DFT results

Q: What does DFT (r2SCAN) give for ordered Al0.5Ga0.5Pd in Cmcm?
A: The ΔEf is -0.73 eV atom⁻¹.

Q: What does DFT (PBEsol) give for Cs3AuO in P6_3/mmc?
A: The ΔEf is -0.74 eV atom⁻¹.